First-principles data

Task: estimate the r2SCAN with HSE06 band edges result for an Al substitutional on Si in triclinic CaSi2O5 (1a site at (0, 0, 0)) (remark: further charges may be stable).
Answer: transition level above valence band (0/-1) 1.62 eV and transition level below conduction band (0/-1) 5.32 eV